Computed values

| Formula | Symmetry | Method | Result |
|---|---|---|---|
| Cr4Si2O7Br2 | Pc, no. 7 | r²SCAN+U | max. atomic-sphere spin moment m_s 3.11 μB; average spin splitting within 1 eV below the valence band maximum 0.004 eV; average spin splitting within 1 eV above the conduction band minimum 0.002 eV |
| thallium lanthanum scandium selenide (Tl3La2ScSe6) | C2/m, no. 12 | r²SCAN+rVV10 | Sc 3d orbital occupancy per atom 1.6; Se 4p orbital occupancy per atom 4.6; occupied Se 4p band center relative to the valence band maximum -2.40 eV |